{"formula": "N1 Ti2", "sg": "P4₂/mnm", "case": "Cl diffusing interstitially, kick-out ground state Cl_N, highest-energy saddle point along [001], nearest neighbours of Cl: 8 Ti, 4 N", "xc": "r2SCAN", "shortest Cl-Ti distance [Å]": 2.26, "shortest Cl-N distance [Å]": 2.67, "distance of Cl from the nearest ideal Ti site [Å]": 1.93, "length of Cl's hop [Å]": 1.51}